DFT results

compound  symmetry  theory  result
Ta2NiAl3  P63/mmc  r²SCAN  density 9.52 g/cm3; formation energy ΔE_cp relative to the most competing phases -81 meV atom⁻¹; cohesive energy per atom 5.76 eV/atom; density of states at the Fermi level 0.29 per eV per atom
triclinic Hf₂₃PaScSi₇O₆₄  P1, No. 1  r²SCAN  density 9.04 g/cm3; formation energy ΔE_cp relative to the most competing phases 69 meV atom⁻¹
hexagonal Hf₃Sc₂O₃  P6₃/mmc, No. 194  r²SCAN  density 9.93 g/cm3; formation energy ΔE_cp relative to the most competing phases 188 meV atom⁻¹; cohesive energy per atom 6.68 eV/atom; density of states at the Fermi level 0.51 per eV per atom
Zr30In5CBi18  P-31m  r²SCAN  density 9.52 g/cm3; formation energy ΔE_cp relative to the most competing phases 28 meV atom⁻¹; cohesive energy per atom 4.76 eV/atom; density of states at the Fermi level 0.42 per eV per atom
trigonal Ti₂MgCN₂  P3̄m1, No. 164  r²SCAN  density 4.47 g/cm3; formation energy ΔE_cp relative to the most competing phases 38 meV atom⁻¹; cohesive energy per atom 6.06 eV/atom; density of states at the Fermi level 0.09 per eV per atom
triclinic VHf₇Al₁₅BeO₄₀  P1, No. 1  r2SCAN0  density 5.61 g/cm3
tetragonal MgK₂SiS₄  I4̄2m, No. 121  r2SCAN+rVV10  density 2.35 g/cm3; formation energy ΔE_cp relative to the most competing phases 25 meV atom⁻¹; cohesive energy per atom 3.97 eV/atom
tetragonal Ir₄Ba₁₁O₂₄  I4₁/a, No. 88  r²SCAN  density 7.02 g/cm3; formation energy ΔE_cp relative to the most competing phases -23 meV atom⁻¹; cohesive energy per atom 5.23 eV/atom